First-principles data

NbO<sub>5</sub>N(010) [No. 15] by band alignment in G0W0 (on r2SCAN's bands) => G0W0 ionization potential 9.34 eV, one-shot GW electron affinity at the most stable facet 6.32 eV
VLi<sub>2</sub>F<sub>6</sub> [No. 62] by r2SCAN+rVV10 => G 22 GPa, Young modulus 54 GPa
Ba<sub>3</sub>K<sub>2</sub>O<sub>4</sub> [No. 166] by r²SCAN => calculated density 4.78 g/cm^3, decomposition energy ΔE<sub>d</sub> (compound minus competing phases) 29 meV atom⁻¹, cohesive energy 4.33 eV/atom
Hf<sub>4</sub>CaN<sub>6</sub>(130) [No. 63] by r²SCAN => non-dissociative CH<sub>4</sub> adsorption energy with the r2SCAN functional -0.16 eV
WTeO<sub>6</sub>(01-12) [No. 148] by HSE06, as a correction to r2SCAN+U+rVV10 (remark: about 0.5 eV more on a face of like energy) => ionization energy (HSE06) 9.50 eV, electron affinity χ of the lowest-energy surface calculated with HSE06 6.05 eV
zircon-type HoAsO<sub>4</sub> by HSE => E<sub>form</sub> -2.51 eV/atom
Zn<sub>2</sub>Cd<sub>2</sub>AsPI<sub>2</sub> [No. 7] by r2SCANh => calculated minimum direct band gap 2.27 eV, calculated density 5.03 g/cm^3, decomposition energy ΔE<sub>d</sub> (compound minus competing phases) 12 meV atom⁻¹
Ta<sub>15</sub>CuSi<sub>6</sub>N<sub>24</sub> [No. 189] by r²SCAN => G 102 GPa, Young modulus 266 GPa
HgZn3Si12P3 [P-31m] by r2SCAN+rVV10 => E<sub>form</sub> -0.05 eV/atom
NaP2S6Y [P21, #4], spin polarisation off by r2SCAN+rVV10 => atomic volume 21.4 A^3/atom
wurtzite-derived CdGeN<sub>2</sub> by r²SCAN => electronic contribution to the dielectric constant from r2SCAN 6.10
Al<sub>2</sub>YGe<sub>2</sub>(0001) [No. 164] by r²SCAN => surface energy 0.81 J/m²
In<sub>4</sub>N<sub>3</sub>F<sub>3</sub> [No. 199] by HSE => magnetization M 0.00 Bohr magnetons per atom
Cu<sub>2</sub>HfScAs<sub>3</sub>(01-15) [No. 160] by r²SCAN => surface energy 0.65 J/m²
Sn<sub>4</sub>InZn<sub>6</sub>BiO<sub>6</sub>(100) [No. 6] by r2SCAN+rVV10 => surface energy 0.41 J/m²
HgF<sub>2</sub>(0001) [No. 164] by r2SCAN+D4 => ionisation energy 8.25 eV